DFT results

r2SCAN+rVV10 predicts that Sb<sub>3</sub>AsS<sub>6</sub> (Pmc2<sub>1</sub>) has a density of 4.38 g/cm³, an energy above competing phases of 20 meV/atom and a cohesive energy of 3.25 eV/atom.
PBEsol, with independent particles predicts that In<sub>3</sub>Se<sub>2</sub>S<sub>2</sub> (C2/m) (gap: HSE06) has a thickness for an optical density of 3 at 193 nm of 54 nm, a film's refractive index n at 193 nm of 1.46 and a film's extinction coefficient k at 193 nm of 2.01.
r2SCAN meta-GGA gives Sc<sub>4</sub>GeS<sub>3</sub> (I4/mmm) a resistivity at 300 K of a square wire 8 nm wide in r2SCAN, with any correction for spin-orbit coupling of 35.4 μΩ cm, a Drude lifetime of the electrons at 300 K in r2SCAN, with any correction for spin-orbit coupling of 10.6 fs, a phonon-limited resistivity at 77 K by Ziman's formula in r2SCAN, with any correction for spin-orbit coupling of 2.43 μΩ cm, a plasma energy in r2SCAN, with any correction for spin-orbit coupling of 4.59 eV, a rise of the phonon-limited resistivity with temperature at 300 K in r2SCAN, with any correction for spin-orbit coupling of 0.383 % per K and a ratio of the highest to the lowest resistivity by direction of 1.04.
Boltzmann equation in the hybrid HSE06 gives ordered Mg<sub>0.5</sub>Zn<sub>0.5</sub>Te (P-4m2) (temperature: 300) a mean lattice thermal conductivity at 300 K by the Boltzmann equation in HSE06 of 11.71 W/(m K), a lattice thermal conductivity in its worst direction at 300 K by the Boltzmann equation in HSE06 of 10.64 W/(m K), a ratio of the best direction's lattice thermal conductivity to the worst's at 300 K by the Boltzmann equation in HSE06 of 1.15, a mean width of the phonons, as a share of their frequency, at 300 K by the Boltzmann equation in HSE06 of 0.86 % and a share of the lattice thermal conductivity that is tunnelling between modes at 300 K by the Boltzmann equation in HSE06 of 0.37 %.
Boltzmann equation in r2SCAN predicts that YAG (YAG) (Ia-3d) has a share of the lattice thermal conductivity that is tunnelling between modes at 300 K by the Boltzmann equation in r2SCAN of 11.41 %, a ratio of the best direction's lattice thermal conductivity to the worst's at 300 K by the Boltzmann equation in r2SCAN of 1.00, a lattice thermal conductivity in its worst direction at 300 K by the Boltzmann equation in r2SCAN of 9.61 W/(m K), a mean width of the phonons, as a share of their frequency, at 300 K by the Boltzmann equation in r2SCAN of 1.25 %, a mean lattice thermal conductivity at 300 K by the Boltzmann equation in r2SCAN of 9.61 W/(m K) and a mean lattice thermal conductivity in r2SCAN at 300 K in grains of 20 nm of 2.89 W/(m K). Experiment gives Y3Al5O12 (Ia-3d) a thermal conductivity of 13 W/(m K) (undoped host).
r2SCAN meta-GGA predicts that Zr<sub>4</sub>NiGe (I422) has a magnetic moment of 0.0 μB/atom.
r2SCAN+rVV10 predicts that the (11-20) surface of Cd4Te3S (P3m1) has an ionization potential of 5.6 eV.
r2SCAN meta-GGA predicts that LiMnTiO<sub>4</sub> (P4<sub>3</sub>22) has a lowest optical vibration at Γ of 70 cm⁻¹.
a model fitted to full electron-phonon transport (PBEsol, on bands fitted to HSE06's, with spin-orbit coupling) predicts that ZnSiAsP (Cc) (carriers: electrons) has a best power factor with electrons, as a mean over directions, by a model fitted to full matrix elements of 21 μW/(cm K²).
r2SCAN+rVV10 predicts that SrYScO<sub>4</sub> (Pnma) has a density of 5.09 g/cm³, an energy above competing phases of 9 meV/atom and a cohesive energy of 6.82 eV/atom.
r2SCAN meta-GGA gives the (11-20) surface of ordered ZnSe<sub>0.75</sub>S<sub>0.25</sub> (R3m) an ionization potential of 6.0 eV.
r2SCANh predicts that SrTi<sub>6</sub>O<sub>13</sub> (P-1) has an electronic permittivity of 5.20, a lowest optical vibration at Γ of 61 cm⁻¹ and a highest vibration at Γ, with the longitudinal shift of 884 cm⁻¹.
derived from AMSET without the carriers' screening of phonons (r2SCAN's bands fitted to HSE06's, with spin-orbit coupling), and from the phonons' Boltzmann equation (r2SCAN) predicts that Ga8O5(BO4)(BO3)3 (Cm) has a peak figure of merit with electrons at 900 K for the lattice scaled from 300 K of 0.0885.
r2SCAN meta-GGA predicts that the (111) surface of Ca<sub>2</sub>HfO<sub>4</sub> (Pbam) has an ionization potential of 4.9 eV.
AMSET without the carriers' screening of phonons (r2SCAN's bands fitted to HSE06's, with spin-orbit coupling) gives Cd<sub>2</sub>ZnTe<sub>3</sub> (Cc) a share of polar phonons in the pure crystal's scattering of electrons at 600 K of 95 %, a ratio of the best axis's peak power factor with electrons at 600 K by AMSET to the worst axis's at that doping of 1.0, a peak power factor with electrons at 600 K by AMSET along the best axis of 4.9 μW/(cm K²), a conductivity with 10¹⁹ electrons per cm³ at 600 K by AMSET of 271 S/cm and a mobility with 10¹⁹ electrons per cm³ at 600 K by AMSET of 169 cm²/(V s).
r2SCAN meta-GGA gives Ti<sub>6</sub>CrRh<sub>5</sub> (Cmmm) a formation energy of -0.7 eV/atom.